DFT results

| Crystal | Space group | Method | Result |
|---|---|---|---|
| RbAgTiF6 | P312 | BEEF-vdW | mean atomic volume 20.0 A^3/atom |
| CaMg₅P₄ | P-3m1 | r2SCAN meta-GGA | softest optical mode frequency at q = 0 (negative if unstable) 88.43 cm-1; lattice thermal conductivity at room temperature, averaged over x, y and z 3.155 W/(m·K); κ_L perpendicular to c at room temperature 3.256 W/(m·K); lattice contribution to the c-axis thermal conductivity at room temperature 2.955 W/(m·K); Tr(κ_L)/3 at room temperature with zero isotopic mass variance 3.196 W/(m·K) |
| MnIrCoGe | F-43m | WC | electronic DOS in a window of about ±0.2 eV centered on the Fermi energy 0.275 states/eV per atom; Fermi velocity averaged over the Fermi surface 5.580 10⁵ m/s; spin polarization near the Fermi level 97.79 %; highest spin magnetic moment among all atomic sites 3.259 μB |
| Sr₂AgAl | Fm-3m | revTPSS | theoretical band gap E_g 0.00 eV |